DFT results

| formula | symmetry | system | functional | result |
|---|---|---|---|---|
| h-BN | P63/mmc | Al on B's site next to Si on B's site, at the measured lattice, charge 0, spin 1/2, about C1 symmetry, nucleus: B with 3 N at 1.43 to 1.46 Å, 2.62 Å from the atom with the most spin | PBEsol on HSE06 geometries | isotropic component of the boron-11 hyperfine interaction -1.34 MHz; dipolar hyperfine coupling T of ¹¹B (A∥ = a$_{iso}$ + 2T) 0.57 MHz; ¹¹B nuclear quadrupole coupling eQV_zz/h 3.42 MHz; integrated spin magnetization in the atom's Voronoi volume 0.005 electrons |
| GaAs | - | B–vacancy complex (BGa–VGa), charge -1, spin 1, about Cs symmetry, nucleus: B with 4 As at 2.12 to 2.16 Å, part of the defect, 2.12 Å from the atom with the most spin | PBEsol on HSE06 geometries | isotropic component of the boron-11 hyperfine interaction -1.29 MHz; dipolar hyperfine coupling T of ¹¹B (A∥ = a$_{iso}$ + 2T) 0.47 MHz; ¹¹B nuclear quadrupole coupling eQV_zz/h -0.34 MHz; integrated spin magnetization in the atom's Voronoi volume 0.015 electrons |
| beta-Si$_{3}$N$_{4}$ | No. 176 | B–Mg complex (BSi–MgSi), charge -2, spin 1/2, about Cs symmetry, nucleus: B with 4 N at 1.56 to 1.63 Å, part of the defect, 1.56 Å from the atom with the most spin | DD-PBE0 on HSE06 geometries | isotropic component of the boron-11 hyperfine interaction -21.5 MHz; dipolar hyperfine coupling T of ¹¹B (A∥ = a$_{iso}$ + 2T) 2.58 MHz; ¹¹B nuclear quadrupole coupling eQV_zz/h 0.37 MHz; integrated spin magnetization in the atom's Voronoi volume -0.010 electrons |
| wurtzite GaN | P63mc | B on Ga's site next to Cd on Ga's site, charge 0, spin 1/2, about C1 symmetry, nucleus: B with 4 N at 1.61 to 1.67 Å, part of the defect, 1.61 Å from the atom with the most spin | DD-PBE0 on HSE06 geometries | isotropic component of the boron-11 hyperfine interaction -18.3 MHz; dipolar hyperfine coupling T of ¹¹B (A∥ = a$_{iso}$ + 2T) 1.87 MHz; integrated spin magnetization in the atom's Voronoi volume -0.010 electrons |